First-principles data

formula, symmetry, case, method, result
BeEuSi, P63/mmc, -, r2SCAN, formation energy per atom -0.5 eV/atom
AgRb2AsS4, P-1, -, G0W0@HSE06, lowest direct QP gap from one-shot GW starting from HSE06 3.61 eV; E_g^dir − E_g (HSE06+G0W0) 0.06 eV
Cu4Ca3Si, Cmcm, -, r2SCAN, D_calc 4.26 g/cm3; energy relative to competing phases 59 meV per atom; E_coh 3.53 eV/atom; D(E_F) 0.39 per eV per atom
Na2AuBi, Cmcm, -, r2SCAN, formation energy per atom -0.5 eV/atom
MoTlCl4, C2/m, -, HSE06, magnetic moment per atom 0.0 Bohr magnetons per atom
Bi2Cd6O9, P2, -, r2SCAN, D_calc 8.07 g/cm3; energy relative to competing phases 75 meV per atom; E_coh 3.34 eV/atom
MnCaPF, P4/nmm, transition: Néel, PBE+U linear response, θ_CW (linear response) -2422 K; energy width of the spin-wave dispersion from a linear-response (LR) calculation 110 meV
La2Pb3Cl12, P-3, without spin polarization, r2SCAN+rVV10, calculated bandgap 3.9 eV
Ti3CN, Imm2, -, r2SCAN, formation energy per atom -1.3 eV/atom
LuAcCl6, C2, -, r2SCAN+rVV10, magnetic moment per atom 0.0 Bohr magnetons per atom
Lu6Ni2Sn, Immm, -, r2SCAN, magnetic moment per atom 0.0 Bohr magnetons per atom
As2Cl6O, P-1, -, PBE+D3, D_calc 2.59 g/cm3